Calculated properties

We ran rev-vdW-DF2 on Pt(PF<sub>3</sub>)<sub>2</sub> adsorbate on PtSi(011) with Si termination, indexed with axes b < a < c and found that its minimum bond length from adsorbed-species platinum to surface silicon is 2.38 angstrom, its nearest-neighbour distance from adsorbate Pt to surface Pt is 2.88 angstrom, its longest intra-adsorbate Pt-P bond length is 2.23 angstrom and its F–P bond length in the adsorbate is 1.57 angstrom.